First-principles data

- KSbSe2 (P2/c), +1.5% uniaxial strain along [001]: DFT (PBE) lattice parameter a 6.690 Å, unit-cell parameter b 6.620 Å, unit-cell edge length c 13.74 Å, calculated density 3.795 g/cm^3, mean nearest-neighbour (NN) spacing 2.775 Å, d_min(Sb–first shell) 2.606 Å
- InGaSe2 (I222), +0.5% uniaxial strain along [010]: DFT (PBEsol) lattice parameter a 6.472 Å, unit-cell parameter b 7.776 Å, unit-cell edge length c 7.788 Å, calculated density 5.804 g/cm^3, mean nearest-neighbour (NN) spacing 2.660 Å, d_min(Ga–first shell) 2.444 Å